r²SCAN predicts that B2 CaCd has a formation energy per atom of -0.38 eV atom⁻¹.